Relaxed structures from a DFT study of interstitial O near the interface of amorphous Al2O3 on amorphous SiO2

They can include metastable forms and reference structures, such as a clean host or a free molecule. Learned potentials proposed many of the starting structures, and made any amorphous part.

A periodic cell (Al52O149Si35, charge -2), relaxed in r2SCAN:
236
Lattice="11 0 0 0 11 0 0 0 24.3453" pbc="T T T"
Al 2.36 8.544 0.019
Al 5.364 1.033 0.123
Al 2.496 2.905 0.071
O 2.821 6.389 0.147
Si 7.161 7.506 0.229
O 1.002 1.986 0.269
O 4.173 8.777 0.295
Si 8.886 5.224 0.407
O 4.087 2.197 0.461
Al 5.961 4.894 0.558
O 2.387 10.392 0.557
Al 0.846 0.264 0.735
Al 10.494 2.866 0.811
O 9.429 1.576 1.149
O 7.617 4.417 1.08
O 6.081 6.623 1.111
O 8.13 8.387 1.233
Al 9.879 7.796 1.266
Al 3.83 10.054 1.617
O 5.157 0.201 1.699
O 2.582 3.688 1.66
O 9.513 6.087 1.657
O 1.869 8.122 1.667
Al 2.351 6.428 1.874
O 5.401 4.171 2.023
Al 4.127 3.035 2.176
O 10.889 3.586 2.365
O 0.624 10.953 2.485
Al 8.483 1.377 2.562
O 10.543 8.588 2.613
O 1.157 5.582 2.812
O 7.505 10.921 2.782
Al 5.447 6.852 2.853
O 5.836 8.533 2.891
Al 7.445 9.177 2.851
Al 1.26 9.267 2.935
Al 7.111 4.191 2.998
Al 10.289 5.191 3.017
O 3.715 6.504 3.015
O 7.038 2.347 3.052
Al 1.519 3.775 3.106
O 3.07 9.922 3.184
Al 5.903 0.9 3.261
O 4.398 1.991 3.555
O 8.742 4.429 3.682
O 6.349 5.68 3.84
Al 0.268 0.983 3.882
O 9.58 1.546 3.943
O 1.561 2.153 3.946
O 8.428 8.525 4.121
O 2.947 4.102 4.174
O 10.174 6.348 4.318
Al 10.235 8.084 4.387
Al 3.091 5.808 4.623
O 0.948 8.74 4.582
Al 3.832 10.289 4.74
O 5.528 10.84 4.671
Al 3.17 2.422 4.919
O 0.182 0.071 5.406
Al 9.382 2.559 5.407
Al 9.182 5.292 5.419
O 3.003 0.664 5.511
O 10.733 3.687 5.469
O 1.932 6.548 5.61
O 4.442 5.79 5.693
Al 6.229 6.013 5.731
O 3.557 8.808 5.66
O 7.95 6.461 5.825
Al 7.908 8.259 5.845
O 8.305 3.763 6.093
Al 1.832 8.227 6.059
O 9.863 8.496 6.228
O 7.936 10.1 6.17
Al 6.445 0.067 6.253
O 6.114 7.798 6.283
Al 9.673 10.531 6.418
Al 1.577 0.338 6.484
O 6.488 1.737 6.499
O 3.47 3.107 6.622
O 9.454 1.364 6.693
O 10.211 5.772 6.869
O 6.044 4.652 6.973
Al 4.681 8.554 6.971
Al 7.025 3.22 7.149
Al 10.924 4.22 7.136
Al 4.293 4.704 7.164
O 1.783 9.821 7.209
O 5.503 10.085 7.328
O 1.201 1.643 7.604
O 1.538 4.396 7.735
Al 10.357 7.245 7.803
O 1.272 7.673 7.8
Al 2.461 2.923 8.157
O 3.615 6.041 8.231
O 10.08 10.61 8.167
Al 10.45 1.463 8.253
O 10.067 3.252 8.398
Al 1.773 6.009 8.424
O 3.931 8.788 8.622
O 8.99 8.126 8.665
O 8.197 5.546 8.775
Al 2.165 9.132 8.822
O 7.234 3.124 8.96
O 4.278 3.762 8.99
Al 5.673 9.634 9.066
O 0.034 6.255 9.219
Al 8.929 9.795 9.225
O 7.299 10.45 9.278
Al 8.803 4.069 9.37
Al 7.809 7.044 9.414
O 6.265 7.963 9.652
O 5.033 0.108 9.927
O 2.02 2.679 9.876
Al 5.818 3.597 9.926
Al 3.974 5.471 9.942
O 2.152 10.7 9.853
O 10.767 1.185 10.112
O 2.144 5.383 10.136
O 1.862 8.009 10.449
O 5.729 5.267 10.499
Al 6.708 0.628 10.585
Al 1.461 1.235 10.694
O 8.283 1.406 10.845
Al 0.633 6.613 10.814
O 9.497 10.019 10.837
Al 3.631 10.707 10.841
O 9.461 4.215 10.98
O 4.137 6.889 11.11
Si 9.603 0.571 11.155
Al 1.765 3.933 11.193
O 7.883 6.944 11.196
O 5.874 2.396 11.291
Al 5.976 7 11.285
Si 3.024 7.944 11.633
O 10.453 7.531 11.667
O 3.737 9.33 11.838
O 2.844 0.858 11.944
O 3.383 3.955 11.874
O 6.468 10.634 11.996
O 0.929 2.544 12.117
O 0.95 5.32 12.229
Si 9.055 7.226 12.33
Si 9.009 4.369 12.507
O 7.457 3.986 12.64
O 10.171 0.8 12.658
Si 6.339 2.884 12.828
O 6.016 7.659 12.933
O 2.322 7.374 12.985
O 9.145 5.831 13.158
Si 10.813 2.159 13.26
Si 3.612 3.793 13.449
O 8.529 8.358 13.353
Si 6.176 0.083 13.479
O 9.825 3.382 13.487
Si 1.661 6.002 13.548
Si 3.148 0.874 13.562
O 6.805 1.587 13.688
O 5.201 3.692 13.667
O 4.598 0.285 13.816
Si 7.022 8.367 13.966
O 3.016 2.405 14.062
O 2.801 5.012 14.176
O 6.7 9.906 14.444
O 2.072 10.98 14.379
O 0.588 6.358 14.689
O 0.268 1.788 14.766
O 7.071 7.585 15.393
Si 1.056 0.588 15.487
O 0.086 10.46 16.093
Si 10.979 6.484 16.166
O 9.745 5.47 16.446
O 10.446 7.986 16.452
O 1.913 1.2 16.706
Si 6.844 7.752 16.963
O 1.139 6.128 17.227
Si 10.681 9.382 17.223
O 5.383 7.134 17.289
O 7.016 9.335 17.43
O 8.168 1.117 17.613
O 1.57 3.59 17.7
O 7.796 6.697 17.744
Si 8.861 5.495 17.809
O 3.085 8.044 17.817
O 8.248 3.969 17.954
Si 1.838 2.05 18.054
O 9.402 9.879 18.059
Si 7.934 10.526 18.115
Si 1.827 5.092 18.237
O 3.41 5.472 18.252
Si 4.161 6.921 18.28
O 0.787 9.186 18.375
Si 8.05 2.474 18.574
O 3.247 1.943 18.855
Si 2.281 8.953 18.867
O 0.722 1.371 19.049
O 9.802 5.985 19.043
O 3.038 10.36 18.964
O 6.55 2.288 19.191
O 7.283 10.769 19.596
O 1.15 5.175 19.715
Si 3.385 0.658 19.836
O 9.092 2.371 19.837
O 4.626 7.187 19.821
Si 6.382 1 20.183
O 4.87 0.517 20.346
Si 10.718 5.649 20.339
O 2.319 8.202 20.303
Si 0.759 1.178 20.679
Si 3.617 7.558 21.048
O 2.305 0.819 21.052
O 9.776 4.595 21.126
Si 9.725 3.007 21.205
O 10.729 0.1 21.266
O 0.286 2.571 21.334
O 0.052 6.737 21.455
O 6.775 1.482 21.637
O 3.287 6.244 21.898
O 4.343 8.658 21.985
O 9.919 8.872 22.133
O 8.917 2.533 22.513
Si 0.062 7.832 22.638
Si 10.009 10.415 22.569
O 8.514 10.975 22.823
Si 7.792 1.419 22.878
O 1.551 8.421 22.861
O 2.499 4.078 23.181
Si 3.388 5.409 23.281
Si 5.061 9.211 23.304
O 5.148 10.786 23.297
O 6.484 8.447 23.486
O 4.939 4.999 23.553
O 8.06 6.341 23.848
O 10.824 10.507 23.938
O 10.607 7.382 24.117
O 6.911 1.744 24.179
O 9.984 4.245 24.191

A periodic cell (Al52O149Si35), relaxed in r2SCAN:
236
Lattice="11 0 0 0 11 0 0 0 24.3453" pbc="T T T"
Al 5.369 1.03 0.111
Al 2.498 2.933 0.11
O 2.916 6.351 0.168
Si 7.127 7.414 0.225
O 1.042 1.982 0.338
O 4.216 8.736 0.329
Si 8.925 5.175 0.411
O 4.047 2.143 0.481
Al 6.028 4.802 0.543
O 2.391 10.319 0.559
Al 0.883 0.244 0.716
Al 10.52 2.833 0.842
O 7.68 4.363 1.133
O 6.063 6.537 1.144
O 9.449 1.552 1.16
Al 9.863 7.779 1.159
O 8.101 8.315 1.209
O 9.567 6.07 1.645
O 1.875 8.013 1.619
Al 3.858 10.06 1.561
O 5.172 0.22 1.716
O 2.646 3.732 1.736
Al 2.39 6.338 1.898
O 5.457 4.052 2.002
Al 4.165 2.937 2.153
O 10.92 3.571 2.397
O 10.532 8.592 2.499
O 0.648 10.905 2.466
Al 8.522 1.262 2.552
Al 7.457 9.084 2.813
Al 1.321 9.239 2.777
O 7.519 10.828 2.776
O 1.195 5.573 2.942
Al 5.418 6.773 2.881
Al 7.128 4.102 2.98
Al 10.316 5.172 3.012
O 5.858 8.439 2.953
O 7.108 2.266 3.102
O 3.107 9.91 3.13
Al 1.53 3.715 3.167
O 3.672 6.468 3.16
Al 5.94 0.865 3.263
O 4.429 2.008 3.624
O 8.755 4.415 3.68
O 1.685 2.03 3.85
Al 0.356 0.91 3.89
O 9.623 1.361 3.944
O 6.269 5.548 3.874
O 8.442 8.36 4.07
Al 10.271 8.022 4.188
O 1.099 8.496 4.343
O 2.752 4.102 4.42
O 10.188 6.291 4.37
Al 3.853 10.293 4.673
O 5.552 10.808 4.665
Al 2.949 5.806 4.753
Al 3.158 2.369 4.979
Al 9.402 2.396 5.368
O 10.867 3.338 5.414
Al 9.093 5.194 5.366
O 0.321 10.982 5.428
O 3.021 0.569 5.591
O 3.488 8.839 5.626
Al 6.099 5.866 5.704
Al 7.748 8.11 5.714
O 4.302 5.711 5.832
O 7.823 6.272 5.893
Al 1.756 8.386 5.944
O 8.325 3.613 6.029
O 10.377 8.81 5.955
O 1.905 6.635 6.133
O 5.994 7.695 6.085
O 7.996 9.98 6.067
Al 6.519 10.969 6.214
Al 9.69 10.534 6.396
O 9.417 7.858 6.469
Al 1.631 0.197 6.594
O 6.55 1.607 6.603
O 9.502 1.277 6.715
O 3.467 2.969 6.695
O 10.182 5.4 6.824
Al 4.665 8.515 6.883
O 6.014 4.526 6.981
Al 7.066 3.128 7.133
Al 10.941 3.874 7.061
Al 4.27 4.542 7.273
O 5.622 9.935 7.265
O 1.679 9.562 7.369
O 1.246 1.467 7.731
O 1.501 4.239 7.718
Al 1.804 5.955 7.826
Al 9.752 6.713 7.9
O 10.042 10.489 8.177
Al 2.482 2.815 8.284
Al 10.489 1.286 8.367
O 10.085 3.064 8.423
O 3.497 5.875 8.353
O 0.432 6.898 8.542
O 3.973 8.741 8.534
O 8.588 5.602 8.847
O 8.825 8.016 8.818
O 7.29 3.235 8.953
O 4.194 3.61 8.993
Al 2.411 9.39 9.025
Al 5.69 9.575 9.017
Al 8.926 9.679 9.28
Al 8.911 3.943 9.412
O 7.305 10.351 9.35
Al 7.67 6.947 9.537
O 5.039 0.098 9.724
O 6.174 7.897 9.701
Al 5.775 3.624 9.845
O 1.897 2.719 9.975
O 2.415 10.854 9.994
O 10.827 1.013 10.205
Al 3.678 5.327 10.154
O 1.753 5.434 10.251
Al 0.685 6.855 10.321
O 1.881 8.207 10.322
O 5.585 5.273 10.411
Al 6.654 0.628 10.517
Al 1.567 1.226 10.847
O 8.281 1.238 10.907
O 9.757 4.122 10.934
O 9.513 9.873 10.886
O 5.881 2.397 11.131
Al 4.015 10.821 11.127
Si 9.632 0.42 11.233
O 3.976 6.85 11.17
O 10.304 7.204 11.248
Al 1.503 3.934 11.324
O 7.728 6.686 11.254
Al 5.813 6.95 11.304
Si 2.909 7.981 11.644
O 3.311 4.122 11.722
O 3.67 9.319 11.908
O 5.804 10.904 11.956
O 3.081 0.981 12.086
O 0.923 2.342 12.235
Si 9.037 7.045 12.211
O 7.572 3.969 12.251
Si 9.152 4.272 12.434
Si 6.409 2.957 12.62
O 0.882 4.918 12.661
O 10.139 0.626 12.754
O 1.954 7.359 12.77
O 5.981 7.774 12.853
O 9.245 5.724 13.117
O 8.575 8.246 13.181
Si 3.691 4.019 13.316
Si 10.761 2 13.355
O 5.298 3.867 13.369
Si 6.083 0.239 13.517
O 6.843 1.686 13.526
O 9.701 3.181 13.458
Si 1.623 5.973 13.593
Si 3.228 1.099 13.721
Si 7.08 8.418 13.834
O 3.101 2.681 14.044
O 3.061 5.314 14.07
O 4.641 0.489 14.203
O 6.893 10.022 14.153
O 2.112 0.195 14.448
O 0.673 6.432 14.793
O 0.149 1.743 14.893
O 7.07 7.728 15.294
Si 1.064 0.628 15.608
Si 10.968 6.534 16.221
O 0.233 10.384 16.165
O 9.78 5.45 16.439
O 10.326 8.004 16.46
O 1.873 1.297 16.813
Si 6.865 7.845 16.881
O 5.39 7.278 17.228
O 1.123 6.286 17.313
O 7.069 9.422 17.344
Si 10.674 9.352 17.275
O 8.152 1.191 17.616
O 7.791 6.738 17.613
O 1.715 3.74 17.652
Si 8.835 5.523 17.762
O 3.186 8.305 17.89
O 8.185 4.02 17.95
Si 1.883 2.217 18.118
O 9.432 9.982 18.07
Si 7.952 10.596 18.099
Si 1.861 5.227 18.26
O 3.418 5.68 18.282
Si 4.21 7.106 18.28
O 0.71 9.01 18.45
Si 8.007 2.531 18.592
O 3.304 2.018 18.873
O 9.764 6.041 18.99
Si 2.212 8.997 18.97
O 0.748 1.699 19.182
O 6.517 2.302 19.226
O 2.672 10.505 19.212
O 7.286 10.788 19.578
O 1.124 5.191 19.713
O 4.729 7.289 19.823
Si 3.336 0.779 19.92
O 9.053 2.453 19.857
Si 6.336 0.978 20.164
O 4.837 0.422 20.261
Si 10.689 5.724 20.278
O 2.345 8.123 20.328
Si 0.789 1.385 20.79
Si 3.679 7.541 21.04
O 9.739 4.716 21.106
O 2.366 1.176 21.182
Si 9.605 3.141 21.232
O 10.916 0.122 21.266
O 0.023 6.856 21.341
O 0.109 2.625 21.561
O 6.644 1.401 21.663
O 3.396 6.214 21.898
O 4.304 8.66 22.028
O 9.909 8.968 22.118
O 8.623 2.821 22.469
Si 10.081 10.51 22.53
Si 0.028 7.878 22.573
O 8.639 0.201 22.747
Si 7.729 1.526 22.835
O 1.53 8.389 22.882
O 2.51 4.083 23.211
Si 3.46 5.372 23.273
Si 5.082 9.17 23.317
O 5.175 10.741 23.35
O 6.478 8.357 23.469
O 4.99 4.905 23.556
O 8.018 6.235 23.866
O 10.834 10.522 23.942
O 10.516 7.328 24.006
O 6.888 1.781 24.189
O 10.039 4.204 24.215
Al 2.418 8.428 24.334

A periodic cell (Al52O149Si35), relaxed in r2SCAN:
236
Lattice="11 0 0 0 11 0 0 0 24.3453" pbc="T T T"
Al 2.387 8.432 0.011
Al 5.355 0.982 0.122
Al 2.49 2.898 0.117
O 2.882 6.347 0.17
Si 7.096 7.371 0.204
O 1.04 1.934 0.336
Si 8.872 5.109 0.362
O 4.192 8.711 0.351
O 4.057 2.127 0.475
Al 5.98 4.774 0.538
O 2.383 10.305 0.585
Al 0.868 0.206 0.751
Al 10.512 2.773 0.822
O 7.63 4.303 1.09
O 6.039 6.504 1.14
Al 9.829 7.711 1.121
O 9.439 1.5 1.157
O 8.074 8.271 1.186
O 9.504 6.004 1.599
Al 3.825 10.006 1.618
O 5.132 0.188 1.738
O 2.646 3.686 1.745
O 1.877 8.019 1.661
Al 2.371 6.332 1.897
O 5.426 4.059 2.026
Al 4.164 2.902 2.15
O 10.919 3.482 2.387
O 10.502 8.49 2.474
O 0.612 10.868 2.504
Al 8.518 1.232 2.558
O 1.141 5.53 2.835
Al 7.424 9.061 2.777
Al 1.245 9.194 2.841
O 7.504 10.801 2.766
Al 10.281 5.076 2.923
Al 5.4 6.751 2.879
O 5.821 8.427 2.921
Al 7.099 4.065 2.961
O 7.088 2.231 3.081
Al 1.527 3.711 3.166
O 3.648 6.462 3.174
O 3.059 9.884 3.192
Al 5.93 0.836 3.267
O 4.439 2.011 3.639
O 8.728 4.332 3.639
Al 0.367 0.917 3.915
O 1.709 2.029 3.856
O 6.299 5.561 3.882
O 9.616 1.329 3.957
Al 10.183 7.88 4.148
O 8.411 8.368 4.054
O 10.166 6.168 4.273
O 2.716 4.146 4.447
O 0.889 8.524 4.436
Al 3.841 10.294 4.718
O 5.569 10.783 4.682
Al 2.969 5.847 4.805
Al 3.178 2.405 4.986
Al 9.106 5.139 5.322
Al 9.409 2.377 5.372
O 10.876 3.319 5.387
O 0.366 0.028 5.479
O 3.07 0.622 5.616
Al 6.16 5.91 5.704
Al 7.818 8.154 5.743
O 3.416 8.859 5.674
O 4.348 5.757 5.843
O 7.923 6.332 5.905
O 8.332 3.613 6.011
O 1.911 6.691 6.149
O 6.041 7.727 6.084
O 9.761 7.844 6.133
Al 1.585 8.463 6.053
O 8.111 9.958 6.135
Al 6.581 10.956 6.215
Al 9.797 10.566 6.516
Al 1.689 0.287 6.631
O 6.611 1.595 6.609
O 10.674 8.865 6.623
O 9.536 1.312 6.748
O 3.518 3.013 6.698
O 10.22 5.385 6.755
Al 4.66 8.523 6.878
Al 0 3.88 7.027
O 6.067 4.557 6.965
Al 7.092 3.134 7.134
O 5.656 9.937 7.25
Al 4.322 4.58 7.275
O 1.757 9.703 7.449
O 1.546 4.275 7.703
O 1.279 1.56 7.751
Al 1.846 5.987 7.829
Al 9.796 6.747 7.751
Al 2.532 2.871 8.302
O 10.068 10.635 8.299
Al 10.534 1.379 8.43
O 10.129 3.138 8.422
O 3.543 5.907 8.352
O 0.442 6.896 8.518
O 8.818 8.108 8.559
O 4.012 8.778 8.553
O 8.655 5.681 8.793
O 7.333 3.293 8.948
O 4.241 3.643 8.996
Al 5.709 9.605 9.005
Al 2.469 9.462 9.066
Al 8.952 9.718 9.273
Al 8.951 4.029 9.383
O 7.326 10.364 9.363
Al 7.743 7.033 9.452
O 6.22 7.921 9.646
O 5.072 0.129 9.732
Al 5.82 3.659 9.854
O 1.94 2.771 9.995
O 2.461 10.918 10.037
Al 3.719 5.37 10.158
O 1.797 5.478 10.242
O 10.874 1.081 10.261
Al 0.714 6.891 10.287
O 1.911 8.246 10.319
O 5.62 5.304 10.418
Al 6.687 0.647 10.527
Al 1.613 1.284 10.886
O 8.312 1.25 10.916
O 9.771 4.178 10.918
O 9.539 9.891 10.887
O 5.92 2.429 11.136
O 4.019 6.9 11.149
Al 4.054 10.871 11.15
Si 9.669 0.442 11.244
O 7.793 6.768 11.177
O 10.338 7.266 11.209
Al 1.544 3.986 11.332
Al 5.868 6.986 11.255
Si 2.946 8.017 11.639
O 3.346 4.17 11.739
O 3.701 9.358 11.905
O 5.828 10.945 11.971
O 3.129 1.033 12.12
Si 9.075 7.099 12.178
O 0.967 2.395 12.265
O 7.596 4.013 12.257
Si 9.178 4.317 12.42
Si 6.442 2.991 12.628
O 0.907 4.978 12.648
O 10.17 0.658 12.767
O 2.003 7.403 12.779
O 6.031 7.801 12.808
O 9.269 5.778 13.084
O 8.607 8.282 13.169
Si 3.724 4.059 13.334
Si 10.788 2.039 13.362
O 9.734 3.229 13.446
O 5.33 3.897 13.38
Si 6.116 0.274 13.532
O 6.88 1.719 13.534
Si 1.653 6.019 13.593
Si 3.267 1.145 13.755
Si 7.108 8.442 13.815
O 3.138 2.727 14.076
O 3.083 5.351 14.083
O 4.681 0.529 14.232
O 6.921 10.045 14.15
O 2.146 0.242 14.476
O 0.686 6.467 14.784
O 0.163 1.775 14.903
O 7.064 7.735 15.268
Si 1.065 0.647 15.615
O 0.233 10.38 16.125
Si 10.966 6.544 16.207
O 9.786 5.447 16.418
O 10.31 8.007 16.448
O 1.832 1.289 16.859
Si 6.87 7.848 16.859
O 5.395 7.299 17.234
Si 10.676 9.36 17.248
O 1.117 6.297 17.304
O 7.086 9.423 17.317
O 8.142 1.196 17.603
O 7.793 6.731 17.581
O 1.723 3.75 17.651
Si 8.832 5.513 17.737
O 8.174 4.014 17.929
O 3.208 8.351 17.912
O 9.444 10.003 18.05
Si 1.871 2.233 18.146
Si 7.957 10.599 18.078
Si 1.864 5.242 18.248
O 3.416 5.708 18.263
Si 4.213 7.131 18.286
O 0.714 9.009 18.418
Si 7.998 2.53 18.586
O 3.3 2.022 18.882
O 9.755 6.019 18.974
Si 2.199 9.011 18.982
O 0.745 1.748 19.234
O 6.514 2.293 19.233
O 2.612 10.524 19.272
O 7.286 10.775 19.557
O 1.13 5.201 19.703
O 9.048 2.458 19.847
O 4.713 7.282 19.841
Si 3.327 0.793 19.94
O 4.83 0.397 20.23
Si 6.33 0.954 20.152
Si 10.688 5.722 20.26
O 2.319 8.11 20.324
Si 0.796 1.389 20.833
Si 3.644 7.521 21.046
O 9.765 4.708 21.106
O 2.385 1.23 21.212
Si 9.57 3.14 21.237
O 10.996 0.072 21.295
O 0.004 6.878 21.302
O 0.041 2.571 21.628
O 6.623 1.336 21.663
O 3.349 6.187 21.893
O 4.253 8.633 22.05
O 9.883 8.966 22.137
O 8.521 2.873 22.434
Si 10.107 10.503 22.544
Si 0.005 7.864 22.563
O 8.699 0.264 22.721
Si 7.709 1.528 22.824
O 1.501 8.377 22.9
O 2.462 4.066 23.232
Si 3.41 5.357 23.276
Si 5.046 9.138 23.331
O 5.155 10.706 23.353
O 6.441 8.318 23.458
O 4.94 4.884 23.557
O 7.972 6.188 23.831
O 10.489 7.262 23.972
O 10.823 10.475 23.977
O 6.875 1.732 24.189
O 10.006 4.14 24.201

A periodic cell (Al52O149Si35, charge +1, net moment 1 μB), relaxed in r2SCAN:
236
Lattice="11 0 0 0 11 0 0 0 24.3453" pbc="T T T"
Al 2.369 8.4 0.021
Al 5.301 1.038 0.124
Al 2.456 2.958 0.14
O 2.863 6.353 0.187
Si 7.062 7.418 0.184
O 4.171 8.71 0.318
O 1.017 1.981 0.377
Si 8.87 5.177 0.397
O 4.022 2.201 0.519
Al 5.985 4.817 0.566
O 2.363 10.288 0.597
Al 0.877 0.234 0.746
Al 10.486 2.837 0.841
O 6.028 6.553 1.148
Al 9.79 7.8 1.112
O 9.39 1.582 1.167
O 7.636 4.368 1.151
O 8.028 8.344 1.157
O 9.503 6.09 1.627
Al 3.843 9.996 1.599
O 5.098 0.229 1.729
O 1.833 7.988 1.667
O 2.595 3.787 1.766
Al 2.356 6.309 1.923
O 5.414 4.14 2.073
Al 4.124 3.005 2.177
O 10.869 3.589 2.398
O 10.46 8.617 2.447
O 0.605 10.905 2.495
Al 8.465 1.296 2.557
Al 7.326 9.143 2.718
Al 1.26 9.227 2.813
O 7.44 10.879 2.754
Al 5.389 6.806 2.879
O 5.713 8.513 2.851
Al 7.097 4.144 2.995
Al 10.285 5.212 2.982
O 1.128 5.58 2.959
O 7.065 2.31 3.13
Al 1.47 3.73 3.211
O 3.655 6.446 3.183
O 3.034 9.882 3.151
Al 5.869 0.904 3.257
O 4.391 2.054 3.627
O 8.737 4.449 3.701
Al 0.319 0.908 3.912
O 9.582 1.382 3.946
O 1.645 2.038 3.86
O 6.341 5.661 3.92
O 8.281 8.423 3.99
Al 10.117 8.095 4.115
O 10.093 6.369 4.315
O 0.897 8.576 4.415
O 2.717 4.113 4.454
Al 3.768 10.277 4.685
O 5.46 10.853 4.66
Al 3.009 5.801 4.8
Al 3.136 2.372 4.982
Al 9.381 2.483 5.324
O 10.891 3.358 5.367
Al 9.079 5.297 5.369
O 0.242 10.986 5.468
O 2.962 0.581 5.586
O 3.369 8.826 5.628
Al 7.713 8.303 5.693
O 4.384 5.694 5.847
Al 6.18 5.982 5.755
O 9.761 8.732 5.873
O 8.341 3.724 6.027
O 7.96 6.519 6.008
O 5.973 7.79 6.043
Al 1.566 8.332 6.018
O 7.872 10.121 6.047
O 1.983 6.595 6.138
Al 6.383 0.086 6.212
Al 9.594 10.636 6.346
Al 1.595 0.178 6.612
O 6.491 1.726 6.602
O 9.436 1.38 6.691
O 3.53 2.973 6.692
O 10.251 5.434 6.744
O 10.745 8.042 6.683
Al 4.594 8.556 6.846
Al -0.001 3.9 7.016
O 6.126 4.649 7.043
Al 7.122 3.2 7.158
O 5.508 10.011 7.239
Al 4.369 4.532 7.294
O 1.702 9.592 7.424
O 1.255 1.496 7.708
O 1.558 4.222 7.709
Al 1.899 5.926 7.817
Al 9.918 6.777 7.82
O 10.031 10.559 8.09
Al 10.504 1.336 8.336
Al 2.535 2.797 8.275
O 10.147 3.118 8.389
O 3.566 5.837 8.384
O 8.795 8.084 8.469
O 3.986 8.694 8.536
O 0.542 6.782 8.61
O 8.755 5.671 8.82
O 7.383 3.289 8.96
O 4.291 3.581 8.985
Al 2.436 9.368 9.049
Al 5.68 9.564 8.976
Al 8.927 9.701 9.15
O 7.302 10.347 9.271
Al 9.002 4.01 9.39
Al 7.762 7.002 9.412
O 6.231 7.886 9.621
O 5.05 0.064 9.738
Al 5.861 3.612 9.861
O 1.979 2.68 9.973
O 2.446 10.817 10.03
O 10.861 1.006 10.159
Al 3.767 5.3 10.197
O 1.857 5.381 10.311
O 5.652 5.253 10.43
Al 0.775 6.8 10.369
O 1.945 8.172 10.355
Al 6.674 0.591 10.503
Al 1.602 1.191 10.84
O 9.541 9.829 10.757
O 8.31 1.183 10.859
O 9.824 4.119 10.92
O 5.934 2.365 11.125
O 7.822 6.745 11.145
Si 9.666 0.371 11.161
O 4.055 6.842 11.171
Al 5.906 6.946 11.248
O 10.376 7.212 11.232
Al 4.053 10.797 11.161
Al 1.598 3.865 11.338
Si 2.985 7.958 11.667
O 3.392 4.075 11.752
O 3.724 9.3 11.953
O 5.851 10.877 11.956
O 3.116 0.957 12.114
O 0.96 2.316 12.219
O 7.615 3.946 12.216
Si 9.092 7.047 12.172
Si 9.192 4.253 12.407
Si 6.471 2.919 12.617
O 0.95 4.923 12.628
O 10.179 0.574 12.681
O 2.03 7.325 12.794
O 6.067 7.747 12.805
O 9.274 5.714 13.068
O 8.636 8.229 13.166
Si 10.78 1.945 13.318
O 9.75 3.156 13.422
O 5.368 3.815 13.397
Si 3.764 3.974 13.35
Si 6.145 0.212 13.516
O 6.926 1.649 13.509
Si 1.693 5.952 13.62
Si 3.281 1.067 13.75
Si 7.137 8.39 13.819
O 3.145 2.651 14.071
O 3.112 5.268 14.092
O 6.953 9.992 14.142
O 4.71 0.476 14.208
O 2.178 0.168 14.497
O 0.159 1.673 14.848
O 0.693 6.367 14.788
O 7.082 7.693 15.272
Si 1.075 0.59 15.611
O 0.247 10.331 16.135
Si 10.965 6.497 16.213
O 9.778 5.411 16.421
O 10.317 7.967 16.423
O 1.808 1.29 16.841
Si 6.865 7.821 16.861
O 5.387 7.273 17.222
Si 10.668 9.313 17.247
O 1.116 6.273 17.311
O 7.072 9.398 17.316
O 8.148 1.167 17.613
O 7.787 6.707 17.589
O 1.714 3.738 17.668
Si 8.821 5.485 17.739
O 8.163 3.988 17.928
O 3.197 8.327 17.902
O 9.43 9.957 18.038
Si 1.857 2.214 18.141
Si 7.949 10.569 18.082
Si 1.862 5.228 18.267
O 3.414 5.69 18.278
Si 4.21 7.114 18.282
O 0.694 8.961 18.426
Si 7.99 2.506 18.587
O 3.284 1.99 18.876
O 9.75 5.993 18.97
Si 2.185 8.98 18.974
O 0.725 1.731 19.224
O 6.503 2.266 19.223
O 2.594 10.495 19.264
O 7.276 10.751 19.561
O 1.126 5.204 19.723
O 4.717 7.285 19.832
Si 3.31 0.762 19.935
O 9.032 2.454 19.859
Si 6.315 0.932 20.149
O 4.815 0.376 20.237
Si 10.678 5.72 20.263
O 2.308 8.082 20.318
Si 0.779 1.39 20.823
Si 3.652 7.535 21.035
O 9.755 4.712 21.118
O 2.361 1.198 21.206
Si 9.564 3.142 21.24
O 10.931 0.104 21.299
O 10.966 6.894 21.298
O 0.047 2.588 21.62
O 6.613 1.343 21.656
O 3.379 6.221 21.918
O 4.236 8.691 22.006
O 9.866 8.991 22.146
O 8.531 2.863 22.45
Si 10.982 7.877 22.558
Si 10.068 10.532 22.561
O 8.645 0.255 22.773
Si 7.678 1.542 22.833
O 1.477 8.374 22.91
O 2.451 4.095 23.23
Si 3.412 5.376 23.289
Si 5.013 9.176 23.302
O 6.409 8.349 23.426
O 5.107 10.746 23.368
O 4.934 4.894 23.593
O 7.947 6.22 23.849
O 10.437 7.3 23.97
O 10.804 10.521 23.984
O 6.825 1.786 24.184
O 9.99 4.204 24.215
